{"formula": "Co5NiPt3", "sg": "P31m", "xc": "DFT (PBEsol)", "density of states within about 0.4 eV of the Fermi level [states/eV per atom]": 1.011, "spin polarisation near the Fermi level [%]": -59.95, "shear modulus (Hill average) [GPa]": 117.5, "Young's modulus (Hill average) [GPa]": 304.8, "highest zone-centre vibration of the computed cell [cm⁻¹]": 296.3, "largest spin moment on one atom [μB]": 1.841}